First-principles data

hybrid DFT (HSE06) predicts that the (100) surface of Mg4Zr5 (I4/mmm) (4.7 Å film) (remark: doubtful: it includes the strain energy of another functional's geometry) has a surface energy of 1.51 J/m^2. hybrid DFT (HSE06) gives the Rh$_2$NiGa$_3$ (101) surface (P4/mmm) (11.3 Å slab) (remark: doubtful: it includes the strain energy of another functional's geometry) a surface energy of 1.91 J/m^2. r²SCAN+rVV10 gives the MgScNi (001) surface (Cmcm) (5.7 Å slab) a surface energy of 1.50 J/m^2. MACE-MPA-0 (machine-learned potential) predicts that the (101) surface of AuAlS2 (P42/m) (16.7 Å film) has a surface energy of 0.32 J/m^2. hybrid DFT (HSE06) gives the D019 La$_3$Al (0001) surface (5.4 Å slab) (remark: doubtful: it includes the strain energy of another functional's geometry) a surface energy of 0.80 J/m^2. MACE-MPA-0 (machine-learned potential) predicts that the Ag$_3$SiTe$_4$ (100) surface (I$\bar{4}$2m) (6.2 Å slab) has a surface energy of 0.22 J/m^2. SevenNet-l3i5 (machine-learned potential) predicts that the Ti$_5$Ru$_6$Sb (001) surface (Immm) (6.5 Å slab) has a surface energy of 2.43 J/m^2. DFT (r2SCAN) gives the Ag$_5$Cu$_3$ (100) surface (I4mm) (7.9 Å slab) a surface energy of 1.15 J/m^2.